Calculated properties

formula & space group & case & functional & remark & equilibrium vacancy-mechanism diffusion activation energy Q, measured from its lowest-energy site [eV] \\
\hline
titanium & P63/mmc & Co solute & RPBE on r2SCAN geometries & the same calculation in r2SCAN missed its lab check on differences between solutes; this route is in doubt & 2.63 \\
Hf & P63/mmc & dissolved Ru & PBEsol on r2SCAN geometries & the same calculation in r2SCAN missed its lab check on differences between solutes & 3.04 \\
zirconium & P63/mmc & Si solute & DFT (r2SCAN) & this method missed its lab check on differences between solutes & 3.38 \\
columbium & Im-3m & Co solute & PBEsol on r2SCAN geometries & the same calculation in r2SCAN missed its lab check on differences between solutes & 4.15 \\
copper & Fm-3m & Li solute & DFT (r2SCAN) & this method missed its lab check on differences between solutes & 1.89 \\
iridium & Fm-3m & Mo solute & DFT (r2SCAN) & this method missed its lab check on differences between solutes; this route is in doubt & 4.61 \\
molybdenum & Im-3m & Nb solute & DFT (r2SCAN) & this method missed its lab check on differences between solutes & 4.49 \\
wolfram & Im-3m & Si solute & optB86b-vdW on r2SCAN geometries & the same calculation in r2SCAN missed its lab check on differences between solutes & 4.81 \\